Task: estimate the r2SCAN result for C substituting for As at the As core of a 30° Shockley partial in AlAs (space group F-43m) (Burgers vector 1/6⟨112⟩, line along ⟨110⟩, glide plane (111), core structure: glide set, with its core atoms paired along the line, one defect per 16.1 Å of line) (remark: this method missed its lab check in Si; includes the potential of a charged line, which depends on the cell).
Answer: segregation energy to the dislocation for charge state -1, sign chosen so that positive means attraction 0.63 eV

Q: What does rev-vdW-DF2 give for the band of the O-H stretch of hydrogen-bonded OH bonded to Si (the higher in wavenumber of 2 such; one mode per cell) at the reacting site after the step O-H* + HfCl4 → O-HfCl3* + HCl on α-quartz SiO2(10-10) with 7.6 vicinal silanols per nm² (1.3 nm² cell) (remark: not checked against measurements; the product may have lower forms)?
A: The per-cell infrared absorption intensity for light polarized normal to the surface is 0.6 km/mol.

Q: What does DD-r2SCAN give for interstitial C next to interstitial F in 4H-SiC (space group P63mc) (in its lowest form at each charge) (remark: not checked against measurements)?
A: The V_rel (q = -2, EF = VBM) is 18.1 Å³, the Ω_rel for q = -2 with EF at the conduction-band minimum is 17.2 Å³, the ∂E^f/∂ε_biax, (001) plane, tensile ε > 0, q = -2, EF = VBM is -506 meV/%, the strain sensitivity of the defect formation energy under [100] uniaxial tensile stress, signed minimum over orientations (q = -2, Fermi level at VBM) is -274 meV/% and the maximum strain derivative of the defect formation energy over orientations, uniaxial tension along [100], charge state -2, Fermi level at the VBM is -166 meV/%.

Task: estimate the r2SCAN result for an In atom (neighbours O at 2.08, 2.09, 2.12, 2.17 and 2.19 Å; nearest metal Zn at 3.26 Å; 2.47 Å from the defect) at an O vacancy (charge +2; the missing O was bonded to 3 In; nearest metals In at 2.5 Å, In at 2.6 Å, In at 2.6 Å, In at 3.4 Å and In at 3.4 Å) in amorphous oxide of In and Zn in the atomic ratio 5:1 (remark: not checked against measurements; a learned potential made the glass; without the cell's charged background, about 0.2 eV higher per unit of positive charge; with the core hole its sign may differ).
Answer: initial-state ΔBE(In 1s) vs. the In mean in the defect-free film 0.25 eV and initial-state In 1s core-level shift (CLS) from the same atom's binding energy in the pristine structure 0.52 eV

Task: estimate the TASK on r2SCAN geometries result for MgZnO2 (Pmc21) with Hf on 3.12% of the Mg sites (6.6×10²⁰ cm⁻³) (ordered alloy, periodic array of neutral dopants, at the undoped r2SCAN lattice, no spin-orbit coupling) (remark: the same calculation in HSE06 missed its lab check).
Answer: m*_opt (electrons) 0.509 m_e and bare plasma frequency ωp 1.89 eV

Q: What does HISS give for an Al vacancy near the interface of pseudomorphic Al0.25Ga0.75N on GaN(0001) (1.0 Å into the Al0.25Ga0.75N from interface 2, the N face, (000-1), of GaN against Al0.25Ga0.75N, at a site bonded to 4 N, Fermi level at the VBM of GaN, against fcc Al) (remark: one site in one model; the defect moves or rebonds away from this site; a hybrid's energy for a metal is a doubtful reference; not checked against measurements)?
A: The formation energy, charge state +4 is 6.60 eV, the formation energy, charge state +3 is 6.82 eV and the formation energy, charge state +2 is 8.38 eV.

Task: estimate the HSE06 on r2SCAN geometries result for an H atom (neighbours Ga at 1.55 Å (which has 3 O); nearest O at 2.70 and 2.78 Å) at an O vacancy holding one H (charge +1; as H on metal; the missing O was bonded to 2 In and 2 Ga; nearest metals Ga at 1.8 Å, Ga at 2.6 Å, In at 2.7 Å, Ga at 3.5 Å and Ga at 3.5 Å) in amorphous oxide of In and Ga in the atomic ratio 2:1 (remark: such values missed their lab check, which had only other elements; a learned potential made the glass; includes a lasting rearrangement of the glass).
Answer: electric quadrupole coupling constant C_Q of the ²H nucleus 0.080 MHz and electric field gradient asymmetry parameter 0.05

Q: What does LC-ωPBE-D3(BJ)/SMD//B3LYP-D4 give for the aqueous cleavage of the Si-N bond of SiF3-N(SiH3)2 (a cluster model of silicon nitride) by OH⁻ (6 further explicit waters, etchant at 1 mol/L, associative path) (remark: this method missed its lab check; the change with temperature is unreliable; ωB97M-V's Si-N barriers are far below those from measured etch rates)?
A: The log10 of the Eyring rate constant per bond (s⁻¹) at 80 °C and 1 M etchant is 2.3.